Relaxed structures from a DFT study of a free-standing (100) film of 6 cation layers cut from polar orthorhombic (Pca21) ZrO2; polar axis c, 1×2 cell, bare, doped with 2 Ga for Zr and 1 O vacancy per 51 Å² cell

They can include metastable forms, forms that only their symmetry keeps from distorting, and reference structures, such as a clean host or a free molecule. Many lattices were held, and may come from another functional. Learned potentials proposed many of the starting structures, and made any amorphous part.

A film (2 Ga, 47 O and 22 Zr atoms), relaxed in r2SCAN+rVV10:
71
Lattice="5.0622 0 0 0 10.1693 0 0 0 29.4" pbc="T T F"
O 2.508 2.466 7.019
O 2.506 7.55 7.029
O 0.019 0.059 7.177
O 0.02 5.146 7.18
Zr 1.31 3.747 7.955
Zr 1.305 8.832 7.959
Zr 3.768 1.258 8.098
Zr 3.77 6.343 8.104
O 4.887 2.776 8.833
O 4.883 7.864 8.841
O 2.451 5.026 9.043
O 2.449 10.112 9.043
O 2.446 2.494 9.625
O 2.442 7.58 9.638
O 4.86 0.3 9.895
O 4.861 5.388 9.899
Zr 3.754 3.76 10.568
Zr 3.752 8.846 10.573
Zr 1.327 1.234 10.821
Zr 1.328 6.316 10.832
O 0.292 2.925 11.477
O 0.276 7.998 11.492
O 2.682 5.041 11.813
O 2.677 10.126 11.814
O 2.698 2.504 12.217
O 2.685 7.588 12.24
O 0.286 0.398 12.582
O 0.291 5.486 12.594
Zr 1.359 3.761 13.213
Zr 1.338 8.847 13.22
Zr 3.729 1.218 13.492
Zr 3.749 6.318 13.508
O 4.793 2.949 14.111
O 4.778 8.053 14.14
O 2.401 5.047 14.504
O 2.378 10.132 14.504
O 2.396 2.498 14.843
O 2.383 7.599 14.881
O 4.767 0.426 15.244
O 4.796 5.499 15.25
Zr 3.772 3.745 15.852
Zr 3.72 8.871 15.886
Zr 1.322 1.244 16.152
Zr 1.356 6.297 16.152
O 0.357 2.992 16.757
O 0.228 7.978 16.812
O 2.744 5.065 17.133
O 2.632 10.129 17.154
O 2.754 2.517 17.509
O 2.644 7.594 17.565
O 0.21 0.347 17.853
O 0.365 5.486 17.919
Zr 1.273 8.844 18.521
Zr 1.491 3.819 18.556
Zr 3.702 1.189 18.821
Zr 3.785 6.29 18.761
O 5.043 2.767 19.424
O 4.708 7.994 19.52
O 2.251 0.036 19.713
O 2.727 4.929 19.759
O 2.575 2.553 20.248
O 2.136 7.679 20.382
O 5 5.449 20.541
O 4.647 0.364 20.588
Ga 4.054 3.799 20.788
Ga 0.522 7.08 21.091
Zr 1.101 1.522 21.292
Zr 3.319 9.166 21.36
O 5.004 2.893 22.088
O 4.63 8.015 22.297
O 2.16 0.224 22.381

A film (2 Ga, 47 O and 22 Zr atoms), relaxed in r2SCAN+rVV10:
71
Lattice="5.0622 0 0 0 10.1693 0 0 0 29.1" pbc="T T F"
O 5.041 0.133 6.987
O 2.509 2.676 6.98
O 5.044 5.225 6.989
O 2.514 7.766 6.996
Zr 3.775 1.409 7.925
Zr 1.248 3.95 7.928
Zr 3.781 6.494 7.936
Zr 1.246 9.038 7.934
O 2.513 0.138 8.877
O 5.04 2.68 8.856
O 2.517 5.219 8.872
O 5.053 7.76 8.876
O 5.048 0.134 9.602
O 2.51 2.68 9.595
O 5.049 5.221 9.607
O 2.522 7.762 9.615
Zr 1.254 1.402 10.579
Zr 3.774 3.95 10.572
Zr 1.245 6.499 10.582
Zr 3.784 9.038 10.587
O 2.538 0.152 11.592
O 5.047 2.682 11.558
O 2.51 5.223 11.587
O 5.044 7.764 11.584
O 0.009 0.144 12.192
O 2.522 2.689 12.186
O 5.04 5.227 12.203
O 2.506 7.768 12.213
Zr 3.794 1.413 13.189
Zr 1.267 3.971 13.19
Zr 3.775 6.496 13.216
Zr 1.243 9.033 13.232
O 2.543 0.134 14.244
O 0.028 2.675 14.186
O 2.502 5.236 14.246
O 4.962 7.827 14.211
O 0 0.16 14.8
O 2.583 2.673 14.782
O 5.041 5.255 14.814
O 2.448 7.784 14.836
Zr 1.276 1.445 15.782
Zr 3.836 3.921 15.843
Zr 3.773 9.047 15.802
Zr 1.29 6.428 15.869
O 0.251 2.871 16.733
O 0.013 7.788 16.8
O 2.4 0.087 16.901
O 2.628 5.233 16.863
O 4.892 0.153 17.397
O 2.691 2.645 17.433
O 0.127 5.272 17.494
O 2.588 7.776 17.481
Zr 1.148 9.032 18.288
Zr 1.301 3.867 18.466
Zr 3.836 6.473 18.455
Zr 3.515 1.174 18.598
O 4.989 2.463 19.248
O 2.754 5.047 19.419
O 0.418 7.471 19.371
O 2.081 0.118 19.574
O 2.416 2.522 20.11
O 4.725 10.061 20.148
O 0.3 4.881 20.232
O 3.062 7.496 20.283
Ga 0.895 1.381 20.585
Ga 4.573 8.369 20.89
Zr 3.897 3.665 21.033
Zr 1.68 6.182 21.095
O 5.035 2.298 21.889
O 2.815 4.935 22.12
O 0.543 7.494 22.075

A film (2 Ga, 47 O and 22 Zr atoms), relaxed in r2SCAN+rVV10:
71
Lattice="5.0622 0 0 0 10.1693 0 0 0 29.4" pbc="T T F"
O 2.521 2.456 7.029
O 2.523 7.542 7.02
O 0.036 0.053 7.18
O 0.035 5.136 7.176
Zr 1.321 3.739 7.959
Zr 1.325 8.823 7.956
Zr 3.786 1.249 8.104
Zr 3.784 6.334 8.098
O 4.898 2.771 8.839
O 4.902 7.852 8.833
O 2.465 5.019 9.044
O 2.467 10.102 9.045
O 2.459 2.486 9.638
O 2.462 7.569 9.626
O 4.878 0.293 9.899
O 4.877 5.375 9.895
Zr 3.771 3.75 10.573
Zr 3.773 8.833 10.568
Zr 1.347 1.219 10.832
Zr 1.346 6.306 10.821
O 0.295 2.902 11.49
O 0.31 7.997 11.477
O 2.695 5.029 11.815
O 2.701 10.113 11.815
O 2.704 2.49 12.24
O 2.716 7.576 12.218
O 0.31 0.388 12.594
O 0.304 5.47 12.582
Zr 1.357 3.749 13.219
Zr 1.377 8.832 13.214
Zr 3.767 1.219 13.508
Zr 3.747 6.289 13.492
O 4.797 2.954 14.139
O 4.811 8.02 14.112
O 2.397 5.032 14.505
O 2.419 10.117 14.506
O 2.416 7.567 14.845
O 2.402 2.499 14.881
O 4.787 5.496 15.244
O 4.814 0.399 15.25
Zr 3.742 3.77 15.885
Zr 3.792 8.814 15.854
Zr 1.377 1.195 16.153
Zr 1.342 6.312 16.153
O 0.252 2.879 16.809
O 0.376 8.06 16.758
O 2.765 10.132 17.136
O 2.654 5.027 17.154
O 2.773 7.584 17.513
O 2.669 2.491 17.564
O 0.386 0.385 17.919
O 0.232 5.412 17.853
Zr 1.297 3.74 18.519
Zr 1.511 8.888 18.559
Zr 3.803 1.185 18.765
Zr 3.724 6.254 18.821
O 0.007 7.826 19.425
O 4.738 2.884 19.521
O 2.278 5.095 19.715
O 2.753 9.988 19.763
O 2.603 7.612 20.253
O 2.17 2.563 20.375
O 5.03 0.334 20.538
O 4.675 5.422 20.586
Ga 4.084 8.855 20.791
Ga 0.556 1.964 21.087
Zr 1.132 6.575 21.294
Zr 3.352 4.051 21.357
O 5.036 7.947 22.09
O 4.663 2.899 22.293
O 2.191 5.275 22.38

A film (2 Ga, 47 O and 22 Zr atoms), relaxed in r2SCAN+rVV10:
71
Lattice="5.0622 0 0 0 10.1693 0 0 0 29.4" pbc="T T F"
O 3.418 2.501 7.002
O 3.417 7.579 7
O 0.711 5.007 7.21
O 0.715 10.094 7.195
Zr 2.178 3.756 7.919
Zr 2.176 8.84 7.91
Zr 4.585 1.246 8.111
Zr 4.581 6.332 8.121
O 0.935 2.513 8.776
O 0.938 7.595 8.773
O 3.067 0.127 9.045
O 3.06 5.213 9.063
O 3.368 2.688 9.637
O 3.37 7.77 9.628
O 0.409 0.295 9.944
O 0.399 5.385 9.969
Zr 1.919 1.553 10.551
Zr 1.926 6.635 10.553
Zr 4.221 4.102 10.89
Zr 4.226 9.189 10.868
O 0.666 7.918 11.444
O 0.657 2.825 11.462
O 2.691 0.089 11.827
O 2.68 5.175 11.854
O 3.066 2.619 12.275
O 3.074 7.697 12.269
O 0.021 4.972 12.701
O 0.038 10.073 12.662
Zr 1.563 3.708 13.242
Zr 1.561 8.792 13.218
Zr 3.834 1.172 13.579
Zr 3.815 6.25 13.602
O 0.287 7.516 14.13
O 0.285 2.453 14.155
O 2.309 0.092 14.528
O 2.285 5.168 14.581
O 2.691 7.729 14.927
O 2.7 2.648 14.96
O 4.718 0.298 15.348
O 4.679 5.396 15.423
Zr 1.17 1.57 15.924
Zr 1.171 6.653 15.916
Zr 3.449 9.189 16.237
Zr 3.433 4.095 16.322
O 4.976 7.935 16.816
O 4.962 2.827 16.885
O 1.921 0.068 17.169
O 1.868 5.177 17.269
O 2.305 7.697 17.638
O 2.308 2.624 17.654
O 4.322 10.082 17.998
O 4.225 4.93 18.157
Zr 0.804 8.861 18.573
Zr 0.818 3.741 18.657
Zr 3.103 1.171 18.965
Zr 2.93 6.233 18.996
O 4.511 7.533 19.48
O 1.441 0.298 19.657
O 4.548 2.568 19.654
O 1.347 5.317 19.877
O 2.028 2.7 20.439
O 1.876 7.892 20.408
O 3.969 0.219 20.714
O 3.827 5.323 20.899
Ga 3.58 3.504 21.112
Zr 0.198 6.784 21.145
Zr 0.583 1.28 21.384
Ga 2.894 9.117 21.575
O 4.149 7.93 22.226
O 4.594 2.678 22.354
O 1.638 10.158 22.4

A film (2 Ga, 47 O and 22 Zr atoms), relaxed in r2SCAN+rVV10:
71
Lattice="5.0622 0 0 0 10.1693 0 0 0 29.1" pbc="T T F"
O 4.988 0.157 6.982
O 2.479 2.73 6.987
O 5.008 5.272 7.03
O 2.465 7.791 7.044
Zr 3.734 1.44 7.927
Zr 1.22 3.99 7.948
Zr 3.74 6.534 7.982
Zr 1.184 9.077 7.955
O 2.446 0.19 8.867
O 5.02 2.701 8.854
O 2.484 5.252 8.929
O 5.001 7.803 8.916
O 4.983 0.171 9.59
O 2.483 2.72 9.596
O 5.027 5.246 9.648
O 2.485 7.791 9.681
Zr 1.202 1.444 10.55
Zr 3.733 3.984 10.597
Zr 1.243 6.483 10.641
Zr 3.777 9.045 10.624
O 2.455 0.163 11.579
O 4.985 2.697 11.558
O 0.05 7.832 11.611
O 2.551 5.275 11.655
O 4.992 0.176 12.159
O 2.442 2.703 12.17
O 0.027 5.277 12.249
O 2.6 7.822 12.327
Zr 1.223 9.114 13.144
Zr 3.717 1.458 13.182
Zr 1.216 3.952 13.261
Zr 3.81 6.49 13.331
O 4.862 2.806 14.154
O 2.624 0.027 14.258
O 2.54 5.141 14.296
O 0.126 7.792 14.256
O 0.066 0.195 14.723
O 2.418 2.571 14.773
O 5.033 5.245 14.889
O 2.752 7.542 15.022
Zr 3.958 9.046 15.748
Zr 3.78 3.845 15.826
Zr 1.407 1.205 15.932
Zr 1.366 6.377 15.919
O 0.182 2.679 16.725
O 2.339 9.747 16.795
O 2.213 4.77 16.861
O 0.026 7.707 16.877
O 4.981 0.081 17.424
O 2.644 2.278 17.39
O 4.733 5.043 17.52
O 2.364 7.204 17.78
Ga 4.063 6.636 18.14
Zr 1.141 3.657 18.301
Ga 3.824 1.212 18.374
Zr 1.318 8.913 18.538
O 4.928 2.363 19.34
O 2.684 0.128 19.354
O 4.931 7.539 19.483
O 2.377 2.899 19.997
O 0.371 4.875 20.022
O 0.264 9.994 20.208
O 2.281 7.935 20.312
Zr 1.386 1.334 20.944
Zr 4 3.736 20.909
Zr 1.123 6.51 21.037
Zr 3.818 8.985 21.092
O 2.791 5.292 21.453
O 2.714 0.259 21.983
O 0.101 2.531 21.976
O 4.971 7.662 22.118

A film (2 Ga, 47 O and 22 Zr atoms), relaxed in r2SCAN+rVV10:
71
Lattice="5.0622 0 0 0 10.1693 0 0 0 29.2" pbc="T T F"
O 2.488 2.19 6.989
O 2.471 7.264 7.029
O 5.042 9.932 7.115
O 5.027 4.848 7.17
Zr 1.247 3.438 7.92
Zr 1.231 8.536 7.934
Zr 3.751 0.978 8.05
Zr 3.739 6.072 8.1
O 2.453 4.702 8.847
O 2.484 9.782 8.813
O 4.889 2.45 8.992
O 4.886 7.54 9.009
O 2.356 2.228 9.613
O 2.358 7.326 9.662
O 4.821 10.158 9.807
O 4.777 5.109 9.901
Zr 3.49 3.646 10.559
Zr 3.53 8.742 10.563
Zr 0.961 1.266 10.789
Zr 0.987 6.346 10.847
O 2.3 10.042 11.527
O 2.305 4.945 11.579
O 4.937 2.748 11.735
O 4.952 7.828 11.762
O 2.389 2.494 12.221
O 2.429 7.586 12.277
O 4.977 0.253 12.477
O 5.05 5.384 12.627
Zr 1.29 3.922 13.25
Zr 1.305 9.065 13.22
Zr 3.755 1.535 13.458
Zr 3.797 6.655 13.532
O 2.229 0.373 14.243
O 2.324 5.382 14.311
O 4.823 3.055 14.356
O 0.026 7.996 14.436
O 2.358 2.814 14.883
O 2.582 7.961 14.875
O 4.717 0.515 15.126
O 4.647 5.678 15.497
Zr 1.354 6.673 15.941
Zr 1.223 1.461 16.037
Zr 3.664 3.972 15.997
Zr 3.877 9.085 16.094
O 2.02 5.041 16.93
O 2.275 10.102 16.86
O 0.206 3.108 16.961
O 0.245 7.991 17.028
O 2.724 2.495 17.524
O 2.708 7.686 17.562
O 4.992 0.3 17.658
Ga 3.876 1.447 18.616
Zr 1.499 3.829 18.6
Zr 1.313 9.128 18.571
Ga 3.649 6.781 18.864
O 3.331 4.998 19.077
O 2.783 0.201 19.478
O 0.079 2.51 19.493
O 0.071 7.612 19.562
O 2.551 2.836 20.239
O 0.631 5.021 20.201
O 2.555 7.82 20.223
O 0.346 10.096 20.359
Zr 4.047 4.004 20.98
Zr 1.386 1.462 21.164
Zr 1.281 6.616 21.231
Zr 3.889 9.116 21.19
O 2.899 5.441 21.827
O 2.721 0.234 22.135
O 0.133 2.717 22.086
O 0.035 7.814 22.211

A film (2 Ga, 47 O and 22 Zr atoms), relaxed in r2SCAN+rVV10:
71
Lattice="5.0622 0 0 0 10.1693 0 0 0 29.3" pbc="T T F"
O 3.259 2.476 6.979
O 3.242 7.543 6.999
O 0.557 4.984 7.194
O 0.559 10.059 7.156
Zr 2.016 3.723 7.903
Zr 1.999 8.805 7.904
Zr 4.428 1.209 8.074
Zr 4.418 6.297 8.111
O 0.773 2.475 8.757
O 0.753 7.575 8.79
O 2.923 0.088 9.009
O 2.908 5.171 9.049
O 3.208 2.645 9.613
O 3.193 7.726 9.627
O 0.276 0.229 9.894
O 0.253 5.332 9.945
Zr 1.762 1.505 10.526
Zr 1.762 6.589 10.555
Zr 4.091 9.139 10.838
Zr 4.066 4.057 10.866
O 0.493 2.768 11.452
O 0.484 7.834 11.48
O 2.567 0.045 11.781
O 2.54 5.134 11.833
O 2.909 2.582 12.238
O 2.911 7.664 12.274
O 4.991 10.056 12.596
O 4.949 4.947 12.677
Zr 1.413 3.662 13.219
Zr 1.408 8.757 13.22
Zr 3.708 1.136 13.521
Zr 3.694 6.226 13.592
O 0.127 2.426 14.156
O 0.124 7.534 14.21
O 2.202 0.06 14.464
O 2.149 5.139 14.54
O 2.545 2.597 14.904
O 2.557 7.681 14.934
O 4.611 0.211 15.255
O 4.527 5.366 15.4
Zr 1.043 1.477 15.893
Zr 1.074 6.578 15.925
Zr 3.368 9.139 16.218
Zr 3.274 4.029 16.265
O 4.846 2.783 16.879
O 4.784 7.721 17.001
O 1.742 10.026 17.003
O 1.631 4.999 17.155
O 2.23 2.456 17.569
O 2.221 7.6 17.652
O 4.317 10.117 17.901
O 4.03 4.929 18.082
Ga 3.714 6.717 18.296
Ga 3.31 1.328 18.629
Zr 0.713 3.711 18.566
Zr 0.863 9.042 18.734
O 4.522 2.395 19.55
O 2.141 0.279 19.603
O 4.615 7.549 19.653
O 1.977 2.931 20.237
O 0.089 4.893 20.327
O 1.957 7.929 20.379
O 4.889 10.024 20.518
Zr 3.608 3.811 21.114
Zr 0.974 1.358 21.207
Zr 0.783 6.562 21.24
Zr 3.409 8.988 21.331
O 2.459 5.381 21.693
O 2.272 0.216 22.234
O 4.712 2.574 22.195
O 4.608 7.694 22.321

A film (2 Ga, 47 O and 22 Zr atoms), relaxed in r2SCAN+rVV10:
71
Lattice="5.0622 0 0 0 10.1693 0 0 0 29.3" pbc="T T F"
O 2.561 7.701 7.001
O 2.43 2.538 7.059
O 0.047 5.256 7.051
O 4.972 0.099 7.246
Zr 1.284 8.913 7.936
Zr 1.244 3.873 7.957
Zr 3.825 6.448 8.02
Zr 3.691 1.363 8.151
O 2.599 5.069 8.792
O 2.332 0.056 9.009
O 4.87 2.833 8.952
O 4.989 7.879 8.991
O 2.466 7.688 9.623
O 2.36 2.651 9.676
O 4.985 5.395 9.716
O 4.665 0.475 9.987
Zr 3.664 3.996 10.51
Zr 3.472 9.114 10.66
Zr 1.014 6.766 10.756
Zr 1.05 1.575 10.866
O 2.491 5.36 11.536
O 0 8.322 11.618
O 0.117 3.207 11.659
O 2.301 0.215 11.777
O 2.555 2.782 12.262
O 0.053 5.694 12.349
O 2.425 7.863 12.291
O 5.016 0.749 12.707
Ga 1.336 4.262 12.696
Ga 3.35 1.379 13.265
Zr 3.504 6.419 13.357
Zr 1.03 9.214 13.36
O 2.133 5.033 14.21
O 4.877 7.763 14.25
O 2.63 10.128 14.367
O 2.918 2.36 14.894
O 4.619 5.256 14.894
O 2.412 7.545 14.933
O 0.215 10.088 15.184
Zr 1.062 6.27 15.806
Zr 3.772 8.799 15.847
Zr 1.525 1.196 16.036
Zr 3.697 3.853 15.981
O 0.342 2.819 16.463
O 2.378 5.127 16.903
O 0.089 7.726 16.937
O 2.844 0.033 17.077
O 4.959 5.137 17.516
O 2.7 2.576 17.591
O 2.636 7.701 17.58
O 0.362 0.328 17.78
Zr 1.277 3.881 18.414
Zr 3.806 6.418 18.615
Zr 1.329 8.896 18.563
Zr 3.813 1.193 18.714
O 5.027 2.695 19.364
O 2.579 5.022 19.504
O 5.051 7.751 19.546
O 2.57 10.069 19.694
O 0.038 5.165 20.223
O 2.62 2.408 20.318
O 2.593 7.539 20.308
O 5.048 0.091 20.424
Zr 3.9 3.768 21.114
Zr 1.415 1.165 21.334
Zr 1.364 6.263 21.255
Zr 3.877 8.827 21.268
O 0.127 2.566 22.082
O 2.632 4.998 22.14
O 0.093 7.561 22.177
O 2.615 10.054 22.299

A film (2 Ga, 47 O and 22 Zr atoms), relaxed in r2SCAN+rVV10:
71
Lattice="5.0622 0 0 0 10.1693 0 0 0 29.2" pbc="T T F"
O 0.228 0.136 7.005
O 0.159 5.189 7.105
O 2.612 7.691 7.081
O 2.595 2.644 7.309
Zr 4.029 1.322 7.98
Zr 3.951 6.456 7.99
Zr 1.428 9.006 8.029
Zr 1.367 3.952 8.198
O 2.748 0.123 8.91
O 5.011 7.895 8.863
O 4.956 2.78 9.013
O 2.707 5.263 9.062
O 0.167 0.186 9.66
O 0.163 5.298 9.696
O 2.455 7.866 9.736
O 2.275 2.96 10.097
Zr 3.896 9.067 10.579
Zr 3.934 4.057 10.658
Zr 1.428 6.481 10.794
Zr 1.228 1.441 10.886
O 4.848 7.486 11.53
O 2.728 0.239 11.611
O 4.634 2.415 11.645
O 2.781 5.316 11.797
O 0.201 5.053 12.345
O 0.12 10.126 12.275
O 2.386 7.811 12.353
O 1.971 2.302 12.913
Zr 3.772 1.24 13.221
Zr 3.894 6.534 13.18
Ga 1.282 9.015 13.22
Ga 1.026 3.801 13.432
O 5.028 8.041 14.118
O 4.504 2.94 14.196
O 2.319 10.095 14.403
O 2.154 4.565 14.716
O 2.671 7.309 14.877
O 4.729 0.383 15.014
O 4.743 5.564 14.984
Zr 3.804 8.778 15.714
Zr 3.902 3.979 15.889
Zr 1.278 1.021 16.025
Zr 1.359 6.248 15.979
O 0.365 2.756 16.616
O 0.242 7.872 16.75
O 2.679 10.018 17.015
O 2.587 5.029 17.139
O 2.731 2.407 17.258
O 2.634 7.501 17.537
O 0.247 0.209 17.641
O 0.057 5.133 17.576
Zr 1.329 3.619 18.339
Zr 1.293 8.729 18.46
Zr 3.72 1.102 18.576
Zr 3.693 6.165 18.688
O 4.845 2.69 19.276
O 4.924 7.677 19.41
O 2.34 4.933 19.62
O 2.472 10.008 19.582
O 2.415 2.363 20.066
O 4.947 0.024 20.275
O 2.469 7.446 20.269
O 4.822 5.167 20.386
Zr 3.716 3.656 21.096
Zr 3.788 8.754 21.145
Zr 1.299 1.071 21.194
Zr 1.262 6.149 21.266
O 5.031 2.423 21.979
O 0.009 7.556 22.097
O 2.448 4.833 22.195
O 2.527 10.02 22.171

A film (2 Ga, 47 O and 22 Zr atoms), relaxed in r2SCAN+rVV10:
71
Lattice="5.0622 0 0 0 10.1693 0 0 0 29.2" pbc="T T F"
O 3.073 2.523 6.991
O 3.054 7.582 6.995
O 0.4 10.117 7.124
O 0.383 5.028 7.197
Zr 1.826 3.762 7.922
Zr 1.81 8.847 7.899
Zr 4.262 1.249 8.059
Zr 4.233 6.336 8.108
O 0.569 2.534 8.802
O 0.557 7.624 8.806
O 2.779 0.112 8.975
O 2.742 5.199 9.042
O 3.018 2.663 9.634
O 3.009 7.748 9.612
O 0.146 0.231 9.839
O 0.089 5.35 9.948
Zr 1.584 1.519 10.542
Zr 1.584 6.626 10.557
Zr 3.948 9.156 10.793
Zr 3.919 4.063 10.872
O 0.319 2.751 11.536
O 0.297 7.845 11.512
O 2.444 0.061 11.73
O 2.377 5.151 11.808
O 2.723 7.704 12.246
O 2.763 2.615 12.257
O 4.87 10.13 12.511
O 4.757 4.943 12.688
Zr 1.304 3.725 13.233
Zr 1.26 8.842 13.223
Zr 3.623 1.176 13.508
Zr 3.514 6.286 13.558
O 5.051 7.551 14.226
O 2.006 0.287 14.305
O 5.032 2.575 14.333
O 1.864 5.324 14.432
O 2.464 2.72 14.936
O 2.454 7.861 14.885
O 4.589 0.15 15.163
O 4.266 5.366 15.369
Ga 3.944 3.584 15.623
Zr 0.944 6.574 15.864
Ga 3.587 8.955 15.921
Zr 1.107 1.277 16.034
O 4.786 7.922 16.93
O 2.446 10.021 16.937
O 4.839 2.755 16.985
O 2.249 7.308 17.48
O 2.205 2.402 17.596
O 0.349 5.427 17.602
O 0.098 0.301 17.76
Zr 1.253 8.898 18.441
Zr 3.85 6.489 18.51
Zr 3.636 1.313 18.59
Zr 1.064 3.777 18.576
O 2.749 4.88 19.036
O 2.38 0.011 19.542
O 4.771 2.682 19.612
O 4.943 7.828 19.57
O 5.021 5.254 20.221
O 2.403 7.664 20.16
O 2.225 2.67 20.313
O 4.766 0.242 20.443
Zr 3.594 3.995 21.058
Zr 0.973 6.666 21.211
Zr 3.491 9.103 21.214
Zr 0.951 1.493 21.334
O 2.355 5.332 21.899
O 2.214 0.127 22.192
O 4.78 2.81 22.209
O 4.778 7.849 22.199
